With DFT (r2SCAN), we obtain for an O atom (bonded to 1 Ga and 3 Zn at 1.86 to 2.09 Å) in a-InGaZnO (In:Ga:Zn = 5:1:6) (defect-free, melt-quenched sample 1) (remark: such values missed their lab check; a learned potential made the glass) a C_Q(¹⁷O) of -2.41 MHz and an EFG asymmetry parameter η of 0.53.
Calculations on an O atom (bonded to 1 In, 2 Ga and 1 Zn at 1.86 to 2.29 Å) in low-density non-crystalline InGaZnO4 (mass density 5.53 g/cm³) (defect-free, melt-quenched sample 4) with LAK on r²SCAN geometries (remark: such values missed their lab check; a learned potential made the glass) yield a C_Q(¹⁷O) of -1.65 MHz.
With LAK on r²SCAN geometries, we obtain for an O atom (bonded to 2 In and 1 Zn; to 3 In without the defect; 1.48 Å from the defect) at interstitial H (charge -1; as a hydroxyl; nearest metals Zn at 2.5 Å, In at 2.6 Å, In at 2.7 Å, Zn at 2.8 Å and In at 2.8 Å) in amorphous In-Zn mixed oxide with a molar In-to-Zn ratio of 1:1 (remark: such values missed their lab check; a learned potential made the glass; it may ionize in a larger cell; metals trap two of the electrons, and in HSE06 such forms are almost never as stable as charge +1; includes a lasting rearrangement of the glass) a C_Q(¹⁷O) of 3.48 MHz.
Calculations on an O atom (bonded to 1 In, 1 Ga and 2 Zn; 3.80 Å from the defect) at interstitial H (charge +1; as a hydroxyl; nearest metals Zn at 2.3 Å, Zn at 2.6 Å, Zn at 2.7 Å, In at 2.8 Å and In at 2.8 Å) in a-InGaZnO (In:Ga:Zn = 4:2:3) with DFT (r2SCAN) (remark: such values missed their lab check; a learned potential made the glass) yield a C_Q(¹⁷O) of -1.68 MHz and an EFG asymmetry parameter η of 0.63.